DFT results

GW (G0W0 from HSE06) gives LaAlCO (P63mc) a calculated lowest direct band-gap energy E_dir of 2.535 eV. GGA-PBEsol gives anatase TiO2 (-1% biaxial strain in the (100) plane) an E_strain of 2.378 meV atom⁻¹ and an avg. in-plane stress (+ = tension) of -3.180 GPa. optPBE-vdW predicts that B2NAs (#115) (+1.6% uniaxial strain along [001]) has an E_strain of 2.941 meV atom⁻¹ and a uniaxial stress (+ tensile, − compressive) of 6.140 GPa. GGA-PBEsol predicts that PbSnSTe (C2/m) has a volume of 28.2 Å³ per atom.